Calculated properties

| crystal | symmetry | functional | result |
|---|---|---|---|
| CaAuZnGa2 | Imm2 | r²SCAN | unscreened Drude plasma energy 6.24 eV; minimum principal-axis bare plasma energy ħω_p,min 5.95 eV; lowest plasmon frequency 12.47 eV; Q_LSP (−ε′/ε″) at 633 nm 0.02; solar absorptance of an opaque sample 35 %; visible light transmittance of a 10 nm film 21 % |
| Al5AgPtCa | Imm2, No. 44 | r²SCAN | wavelength at the reflectance minimum 610 nm; minimum reflectance of the dip 55 % |
| MgLi2SiS4 | Pmn21, No. 31 | r2SCAN with spin–orbit coupling | spin-splitting energy ΔE (VB) 0.00 meV; conduction-electron spin splitting 0.00 meV |
| AlMn2YSr2O7 | Ima2, No. 46 | r2SCAN+U | density-of-states mass of conduction electrons 0.60 m_0; NC (300 K) 1.2e+19 cm^-3; energy separation to the next conduction band of the same spin 0.00 eV; mh 4.3 m_0; density-of-states mass md* for holes 11 m_0; effective density of states in the valence band at room temperature 9.7e+20 cm^-3 |